## monoclinic zirconium oxide in P2_1/c, oxygen–zirconium divacancy (V_O–V_Zr), lowest-energy configuration for each charge state
r²SCAN results
remark: the supercell may bias an open shell's anisotropy; not checked against measurements
lowest principal value of the defect elastic dipole, q = -3, Fermi energy at the valence-band maximum (expansion positive): 1.7 eV
middle of the three eigenvalues of the elastic dipole P, charge state q = -3, Fermi level pinned at the VBM, P > 0 for expansion: 4.1 eV
largest principal elastic dipole component, q = -3, Fermi level referenced to and set at the VBM (positive sign for lattice dilation): 16.0 eV

## corundum (aluminium oxide), Mo interstitial (Mo_i), lowest-energy configuration for each charge state
DD-r2SCAN results
remark: the supercell may bias an open shell's anisotropy; not checked against measurements
lowest principal value of the defect elastic dipole, q = +2, Fermi energy at the valence-band maximum (expansion positive): 24.9 eV
middle of the three eigenvalues of the elastic dipole P, charge state q = +2, Fermi level pinned at the VBM, P > 0 for expansion: 24.9 eV
largest principal elastic dipole component, q = +2, Fermi level referenced to and set at the VBM (positive sign for lattice dilation): 46.8 eV

## zinc-blende GaP in F-43m, interstitial C, in the lowest form on its migration path
HSE06 results
remark: not checked against measurements
minimum principal component of the elastic dipole tensor for q = 0 (positive = expansive): -5.2 eV
middle principal value of the elastic dipole tensor Pij at q = 0 (positive = expands the crystal): 5.2 eV
elastic dipole tensor, max. principal value (q = 0, > 0 for expansion): 15.3 eV

## bixbyite indium sesquioxide, Li substituting for In (Li_In), lowest-energy configuration for each charge state
HSE06 results
remark: not checked against measurements
lowest principal value of the defect elastic dipole, q = -2, Fermi energy at the valence-band maximum (expansion positive): 0.2 eV
middle of the three eigenvalues of the elastic dipole P, charge state q = -2, Fermi level pinned at the VBM, P > 0 for expansion: 0.9 eV
largest principal elastic dipole component, q = -2, Fermi level referenced to and set at the VBM (positive sign for lattice dilation): 1.3 eV

## hexagonal gallium mononitride, As–B defect pair (As_N–B_Ga), lowest-energy configuration for each charge state
DD-r2SCAN results
remark: not checked against measurements
minimum principal component of the elastic dipole tensor for q = 0 (positive = expansive): 3.3 eV
middle principal value of the elastic dipole tensor Pij at q = 0 (positive = expands the crystal): 4.5 eV
elastic dipole tensor, max. principal value (q = 0, > 0 for expansion): 10.1 eV

## monoclinic hafnium dioxide, Ti–N defect pair (Ti_Hf–N_i), lowest-energy configuration for each charge state
DD-r2SCAN results
remark: not checked against measurements
lowest principal value of the defect elastic dipole, q = -1, Fermi energy at the valence-band maximum (expansion positive): -5.8 eV
middle of the three eigenvalues of the elastic dipole P, charge state q = -1, Fermi level pinned at the VBM, P > 0 for expansion: 5.0 eV
largest principal elastic dipole component, q = -1, Fermi level referenced to and set at the VBM (positive sign for lattice dilation): 8.9 eV

## rutile SnO2 in P42/mnm, vacancy of O next to interstitial H, in its lowest form at each charge
DD-r2SCAN results
remark: the pair may not be bound; not checked against measurements
lowest principal value of the defect elastic dipole, q = +3, Fermi energy at the valence-band maximum (expansion positive): -1.2 eV
middle of the three eigenvalues of the elastic dipole P, charge state q = +3, Fermi level pinned at the VBM, P > 0 for expansion: 8.1 eV
largest principal elastic dipole component, q = +3, Fermi level referenced to and set at the VBM (positive sign for lattice dilation): 11.7 eV

## low quartz (silicon(IV) oxide), Be substituting for Si (Be_Si), lowest-energy configuration for each charge state
HSEsol results
remark: the supercell may bias an open shell's anisotropy; not checked against measurements
lowest principal value of the defect elastic dipole, q = -1, Fermi energy at the valence-band maximum (expansion positive): -4.3 eV
middle of the three eigenvalues of the elastic dipole P, charge state q = -1, Fermi level pinned at the VBM, P > 0 for expansion: 1.5 eV
largest principal elastic dipole component, q = -1, Fermi level referenced to and set at the VBM (positive sign for lattice dilation): 4.8 eV

## CuAu-I ordered InGaAs2 in P-4m2, vacancy of As next to interstitial H, an ordered alloy, in its lowest form at each charge
DD-r2SCAN results
remark: not checked against measurements
lowest principal value of the defect elastic dipole, q = +2, Fermi energy at the valence-band maximum (expansion positive): -2.0 eV
middle of the three eigenvalues of the elastic dipole P, charge state q = +2, Fermi level pinned at the VBM, P > 0 for expansion: 1.0 eV
largest principal elastic dipole component, q = +2, Fermi level referenced to and set at the VBM (positive sign for lattice dilation): 10.9 eV

## w-aluminium nitride, Si–vacancy defect pair (Si_Al–V_Al), lowest-energy configuration for each charge state
DD-r2SCAN results
remark: not checked against measurements
minimum principal component of the elastic dipole tensor for q = 0 (positive = expansive): -1.1 eV
middle principal value of the elastic dipole tensor Pij at q = 0 (positive = expands the crystal): 0.4 eV
elastic dipole tensor, max. principal value (q = 0, > 0 for expansion): 3.1 eV

## alpha-titanium, substitutional Cr impurity (Cr_Ti)
PBEsol results
remark: this method missed its lab check
lowest principal elastic dipole moment (positive sign: defect expands the lattice): -4.2 eV
P2, elastic dipole tensor eigenvalue with P1 ≤ P2 ≤ P3 (positive for expansion): -3.0 eV
P1 (elastic dipole principal values ordered P1 ≥ P2 ≥ P3, positive for dilatation of the crystal): -3.0 eV

## 3C-carborundum, O–O defect pair (O_C–O_C), lowest-energy configuration for each charge state
DD-r2SCAN results
remark: the pair may not be bound; not checked against measurements
lowest principal value of the defect elastic dipole, q = +4, Fermi energy at the valence-band maximum (expansion positive): -3.6 eV
middle of the three eigenvalues of the elastic dipole P, charge state q = +4, Fermi level pinned at the VBM, P > 0 for expansion: -2.4 eV
largest principal elastic dipole component, q = +4, Fermi level referenced to and set at the VBM (positive sign for lattice dilation): 2.0 eV

## cubic titanium(IV) carbide, N interstitial (N_i), ground-state configuration along the migration path
RPBE results
remark: a rival form or path lies close; not checked against measurements
lowest principal elastic dipole moment (positive sign: defect expands the lattice): 4.1 eV
P2, elastic dipole tensor eigenvalue with P1 ≤ P2 ≤ P3 (positive for expansion): 4.1 eV
P1 (elastic dipole principal values ordered P1 ≥ P2 ≥ P3, positive for dilatation of the crystal): 23.3 eV

## hexagonal lanthanum(III) oxide in P-3m1, Si–O defect pair (Si_La–O_i), lowest-energy configuration for each charge state
DD-r2SCAN results
remark: not checked against measurements
lowest principal value of the defect elastic dipole, q = -1, Fermi energy at the valence-band maximum (expansion positive): -2.8 eV
middle of the three eigenvalues of the elastic dipole P, charge state q = -1, Fermi level pinned at the VBM, P > 0 for expansion: 1.6 eV
largest principal elastic dipole component, q = -1, Fermi level referenced to and set at the VBM (positive sign for lattice dilation): 9.4 eV

## ordered Hf0.5Zr0.5O2 in Pc, Pt interstitial (Pt_i), ordered phase of the alloy, lowest-energy point on the hopping path
PBEsol results
remark: a rival form or path lies close; not checked against measurements
minimum principal component of the elastic dipole tensor for q = 0 (positive = expansive): 22.6 eV
middle principal value of the elastic dipole tensor Pij at q = 0 (positive = expands the crystal): 29.2 eV
elastic dipole tensor, max. principal value (q = 0, > 0 for expansion): 34.3 eV

## C in Fd-3m, Li on C's site, in its lowest form at each charge
DD-r2SCAN results
remark: the spin is unsure
lowest principal value of the defect elastic dipole, q = +1, Fermi energy at the valence-band maximum (expansion positive): 4.9 eV
middle of the three eigenvalues of the elastic dipole P, charge state q = +1, Fermi level pinned at the VBM, P > 0 for expansion: 22.6 eV
largest principal elastic dipole component, q = +1, Fermi level referenced to and set at the VBM (positive sign for lattice dilation): 22.6 eV